Computed values

fivefold-coordinated site on ScF3(100), ligand transfer F* + SOCl2 → Cl* + SOFCl, which hands Cl to a top Sc atom (originally bonded to 5 F), 1.62 nm² cell by r2SCAN+rVV10 -> Bader charge of the reacting Sc at the TS 2.24 e, Bader charge of the reacting F at the TS -0.66 e, Bader charge of the reacting S at the TS 1.93 e, Bader charge of the reacting Cl at the TS -0.59 e